First-principles data

monoclinic HfO2 (P21/c), In on Hf's site next to interstitial H, charge -1, spin 1/2, about C1 symmetry, nucleus: O with 4 Hf at 2.12 to 2.28 Å, 2.14 Å from the atom with the most spin by HSE06 hybrid DFT (remark: this charge is never the stable one) => isotropic ¹⁷O HFCC -2.90 MHz, anisotropic ¹⁷O hyperfine coupling constant b (A∥ = a + 2b) -6.97 MHz, Voronoi spin population of the atom 0.087 electrons, net p-electron spin within the atom's projector augmented-wave sphere 0.020 electrons
molybdenum carbide (Mo2C) (Pbcn), Fe at the C position, chemical potentials bounded by the elemental phases or spontaneous vacancy formation, competing compounds not considered by r2SCAN meta-GGA (remark: not checked against measurements) => solution energy of Fe under Mo-rich conditions, relative to bulk Fe 3.90 eV, solution energy of Fe under C-rich conditions, relative to bulk Fe 4.40 eV
clean amorphous Al2O3, N atom (in C4H12NSi; bonded to 2 C and Si, and to Al of the surface) of reacted SiMe3(NMe2) (split into C4H12NSi (on Al and O) and CH3 (on Al)), θ = 0.90 nm⁻² by PBEsol ΔSCF on r²SCAN+rVV10 geometries (remark: its lab check passed, but had no case like this; one small patch, and a learned potential made the glass; other products may be lower) => N 1s core-level binding energy (CLBE, from the surface's pre-adsorption vacuum level, aligned to one measured peak) 405.27 eV
N-decorated V_O near the interface between the (100) face of orthorhombic Hf0.5Zr0.5O2 and amorphous SiO2, in o-Hf0.5Zr0.5O2, 0.7 Å away from interface 1 by HISS (remark: one site in one model; the defect moves or rebonds away from this site; includes a wider rearrangement of the stack; its depth differs with its charge; the same calculation in HSE06 missed its lab check) => CTL (+5/+4) relative to the o-Hf0.5Zr0.5O2 VBM 2.16 eV
amorphous Ga-Zn-O with Ga:Zn = 2:1, O atom (bonded to 2 Ga and 1 Zn; 2.88 Å from the defect) at interstitial H (charge -1; as H on metal; nearest metals Zn at 1.7 Å, Zn at 1.7 Å, Ga at 2.5 Å, Ga at 3.1 Å and Ga at 3.3 Å) by r2SCAN meta-GGA (remark: such values missed their lab check; a learned potential made the glass; usually not the lowest form at this charge; includes a lasting rearrangement of the glass; the sign means little, as η is near 1) => nuclear quadrupole coupling constant C_Q of ¹⁷O 6.45 MHz, electric-field-gradient (EFG) asymmetry η 0.93
bare w-ZnO(10-10), ordered monolayer of the amine C10H6F17N (R-NH2 → RNH2*, R = 1H,1H,2H,2H-perfluorodecyl) by rev-vdW-DF2 (remark: this kind of calculation missed its lab check) => most stable coverage by energy per molecule (among 1.99, 2.39 and 2.98) 1.99 molecules/nm²
amorphous SiO2 with a surface OH density of 4.1 nm⁻², band of the O-H stretch of weakly hydrogen-bonded OH bonded to Si (one mode per cell) at the reacting site before the step O-H* + O-Ru(C5H5)* → (O)2Ru* + CpH (earlier: RuCp2 binds at O-H and loses Cp as CpH), 1.5 nm² supercell by rev-vdW-DF2 (remark: not checked against measurements; one small patch, and a learned potential made the glass) => IR intensity per cell with the field normal to the surface 0.6 km/mol
SiH3SiH2SiH2 adsorbed on Ni-terminated δ-Ni2Si(100) (axes b < a < c) precovered with 5.7 CO per nm², 1.05 nm² surface supercell by rev-vdW-DF2 (remark: the layer rearranges into a higher form than its reference, and a lower one may exist) => nearest surface Ni distance from adsorbate Si 2.26 Å, maximum Si–H bond distance in the adsorbate 1.50 Å, max. Si-Si bond length (adsorbate) 2.63 Å
2×2 adatom structure of clean Si(111), reaction GeH3CH3(g) → GeH2CH3* + H* (dissociative adsorption; GeH2CH3 goes to the Si rest atom and H to the Si adatom) at an adatom and the nearest rest atom (bare Si and bare Si), surface cell area 1.54 nm² by transition-state theory on RPBE//r²SCAN+rVV10 (remark: r2SCAN+rVV10 missed its lab check on barriers) => decadic logarithm of the rate per available site in 1/s, from the gas phase over the barrier, at 1 Torr and 400 °C -5.0, decadic logarithm of the rate per available site in 1/s, from the gas phase over the barrier, at 1 Torr and 600 °C -3.4, decadic logarithm of the rate per available site in 1/s, from the gas phase over the barrier, at 1 Torr and 800 °C -2.2, decadic logarithm of the rate per available site in 1/s, from the gas phase over the barrier, at 1 Torr and 1000 °C -1.5
Zn2SnO4 (P4122) with Zr at 1.5×10²¹ cm⁻³ on 12.5% of Sn sites, periodically repeated neutral dopants, lattice constants fixed at the undoped r2SCAN values, no SOC by TASK on r²SCAN geometries (remark: not checked against measurements) => valence-band shift ΔEv relative to the undoped crystal, aligned at the host cores -0.014 eV, spectral weight PKm(k) of the valence band edge state 99 %, percentage contribution of zirconium to the valence band maximum (VBM) 0.1 %, ΔEC on doping (host-core aligned) 0.176 eV, Bloch spectral weight of the CB edge 94 %, CBM weight on Zr 0.6 %
a-In–Ga–Zn–O with cation ratio In:Ga:Zn = 3:2:1, O atom (bonded to 3 In and 1 Zn at 2.07 to 2.20 Å), no defects, quench #6 by HSE06 on r²SCAN geometries (remark: such values missed their lab check; a learned potential made the glass) => nuclear quadrupole coupling constant C_Q of ¹⁷O 2.21 MHz
polar orthorhombic (Pca21) ZrO2 with La on 6.25% of the cation sites and compensating vacancies on 1.56% of the O sites, clamped to the polar phase's (001) plane at +3% biaxial strain, in its own lowest orientation, one quasi-random Zr30La2O63 cell by r²SCAN+rVV10 (remark: not checked against measurements) => smallest pseudocubic lattice constant 5.002 Å, median of the three pseudocubic lattice parameters 5.239 Å, long-axis lattice parameter of the pseudocubic cell 5.459 Å
HBr-adsorbed bixbyite Y2O3(111) (9.3 HBr/nm², initially bare), surface unit cell of 1.94 nm² by r²SCAN+rVV10 (remark: a rebuilt layer, which a real surface needn't reach) => Ev of the slab's upper half relative to E_vac -7.13 eV, lowest empty level of the top half of the slab, measured from vacuum -2.79 eV
aqueous conversion of [Cd(C2H8N2)(OH)(H2O)2]⁺ (distorted trigonal bipyramidal, singlet, ligand bound by 2 amine N) to [Cd(C2H8N2)(OH)]⁺ (trigonal planar, singlet, ligand bound by 2 amine N), balanced by liquid water; ligand, in any protonation state: ethylenediamine by PBE0-D3(BJ)/SMD//B3LYP-D4 with no outer waters (remark: not checked against measurements) => standard Gibbs energy difference (products − reactants) at 25 °C 5.8 kJ/mol
amorphous InGaZnO4 with a surface OH density of 6.9 nm⁻², band of the Ti-O stretch of OH bonded to Ga and Ti (mixed with the Ga-O stretch of O bonded to Ga and Ti; one mode per cell) at the reacting site after the step O-H* + TiCl4 → O-TiCl3* + HCl, 1.2 nm² supercell by rev-vdW-DF2 (remark: such values missed their lab check in r2SCAN+rVV10; one small patch, and a learned potential made the glass; the product may have lower forms) => harmonic vibrational frequency 478 cm⁻¹
interstitial Tl in fluorinated silica glass (SiOF) containing 7% F, averaged over the lowest-energy site in each cell by HSE06 on r²SCAN geometries (remark: not checked against measurements; the glass is a bond-switching model) => (+/0) defect level above the top of the valence band 6.30 eV
CH2CH2OH coadsorbed with EtCp on Mo(110) (EtCp preadsorbed at 2.3 nm⁻²), 1.75 nm² surface supercell by rev-vdW-DF2 => nearest surface Mo distance from adsorbate C 2.30 Å, nearest surface Mo distance from adsorbate O 2.31 Å, maximum C–H bond distance in the adsorbate 1.13 Å, length of the C–C bond in the adsorbed state 1.51 Å, intramolecular C–O bond length of the adsorbed species 1.46 Å, intramolecular O–H bond length of the adsorbed species 0.99 Å
O/Ru(0001) at θ = 1/4 ML, hcp hollow sites, (2×2), band of the umbrella of CH3 bonded to Pt (2 modes per cell) at the reacting site after the step Pt(MeCp)Me3 → Pt(MeCp)Me2* + Me*, 1.0 nm² supercell by DFT (PBEsol) (remark: not checked against measurements; the product may have lower forms) => IR intensity per cell with the field normal to the surface 0.1 km/mol
adsorbate-free β-Si3N4(0001), Si atom (bonded to 3 C and N; Si-C 1.85 to 1.89 Å, Si-N 1.89 Å) of intact adsorbed SiMe3(NHSiMe3), θ = 0.67 nm⁻² by PBEsol ΔSCF on r²SCAN+rVV10 geometries (remark: its lab check passed, but had no case like this; the surface is metastable, as it has a lower form; at best metastable, as a reacted form is lower) => Si 2p3/2 core-level binding energy (CLBE, from the surface's pre-adsorption vacuum level, aligned to one measured peak) 107.23 eV, binding energy offset of the silicon 2p3/2 photoemission peak from the substrate's own peak 0.51 eV
bixbyite In2O3 (Ia-3), Si on In's site next to Zn on In's site, charge +1, spin 1/2, on the In site with 6 O at a mean 2.19 Å and the In site with 6 O at a mean 2.19 Å, about C1 symmetry, nucleus: In with 6 O at 2.14 to 2.41 Å, 2.19 Å from the atom with the most spin by DD-PBE0 on HSE06 geometries (remark: a lower, rearranged state exists; the isotropic part lacks core polarization) => isotropic hyperfine coupling constant a_iso for ¹¹⁵In -85.8 MHz, anisotropic ¹¹⁵In hyperfine interaction constant b (A∥ = a + 2b) 1.08 MHz
monoclinic ZrO2, space group P21/c, with Si on 3.12% and Ce on 3.12% of cation sites, zero stress, one Zr30SiCeO64 special quasirandom structure (SQS) by r²SCAN+rVV10 => mean Born dynamical charge of Si 3.88 e, mean Born dynamical charge of Zr 5.30 e, mean Born dynamical charge of Ce 5.46 e, mean Born dynamical charge of O -2.63 e
aqueous reaction of water with the SiGe model cluster GeH2(SiH3)-SiH3 that breaks the Ge–Si bond, direct reaction in pure water with 4 more waters included explicitly, no intermediate adduct by PBE0-D3(BJ)/SMD//B3LYP-D4 (remark: this method missed its lab check) => free energy of the pre-reaction complex with respect to the isolated reactants at 25 °C 24.5 kJ/mol, Gibbs free energy of the intermediate (bond cleaved, new group on the central atom) relative to the separated reactants at 25 °C 188.9 kJ/mol, Gibbs free energy change from the separated reactants to the product complex at 25 °C 43.8 kJ/mol
Si2N2O (Cmc21), Au migration by the interstitial mechanism, path: the lowest for long-range travel along one line, charge -1 by r2SCAN meta-GGA (remark: a rival form or path lies close; not checked against measurements) => lowest principal component of the activation elastic dipole tensor, transition state minus the orientation average of the ground state (positive if the crystal expands) -3.0 eV, intermediate principal component of the activation elastic dipole, saddle point minus orientation-averaged ground state (positive if it expands the crystal) 1.4 eV, maximum eigenvalue of the elastic dipole difference P_saddle − ⟨Pgs⟩, with ⟨ ⟩ the average over orientations (positive = expansive) 8.1 eV
CoAl (Pm-3m), in compression along [110], other stresses relaxed by r2SCAN meta-GGA (remark: run without spin, though a magnetic state lies lower at the highest stress) => dilatation ΔV/V0 at an applied compressive strain of 12% -3.1 %, dilatation ΔV/V0 at an applied compressive strain of 13% -2.8 %, dilatation ΔV/V0 at an applied compressive strain of 14% -2.3 %